Simulation summary

Formula; Symmetry; System; Method; Result; experiment
L10 CoPd; -; u: 6.3, double counting: fixed, kelvin: 600; PBEsol+DMFT at 600 K with U = 6.3 eV and a fixed double counting, paramagnetic; "DMFT bandgap Eg in the PM phase 0.0 eV; largest long-time local moment (z component, paramagnetic DMFT) 1.80 μ_B; maximum DMFT instantaneous local moment √⟨m_z²⟩ 1.96 μ_B"; Pd0.5Co0.5 (alloy): band gap 0 eV (metallic, no gap)
GaNb3N6; P1; NSP calculation; DFT-r2SCAN; atomic volume 13 Å³/atom; -